DFT results

Calculations on FePd2PtNi4 in Pmmm with DFT-PBEsol yield a net magnetization of 0.80 μB per atom.
Calculations on FeSb2O6 in P-31c with DFT (LDA) yield a net magnetization of 0.46 μB per atom.
Calculations on Ni3O in P6322, no. 182 with DFT (LDA) yield a net magnetization of 0.00 μB per atom.
Calculations on LiMgFeO3 in Imm2, no. 44 with LDA+U yield a net magnetization of 0.00 μB per atom.
Calculations on Rb3ErV2O8 in P-3m1, no. 164 (under biaxial strain of +2.4% in the (11-20) plane) with DFT-r2SCAN (remark: not the ground state) yield a net magnetization of 0.21 μB per atom.
With DFT-r2SCAN, we obtain for MnPd4Cu3Ni in Fmm2, no. 42 (under 2 GPa) a net magnetization of 0.60 μB per atom.
With DFT-PBEsol, we obtain for MnFe3PdNi3 in Imm2, no. 44 a net magnetization of 1.68 μB per atom.
Calculations on Mn2Cl2BrI in Cm, no. 8 (uud spin arrangement) with DFT-HSE06 yield a net magnetization of 0.56 μB per atom.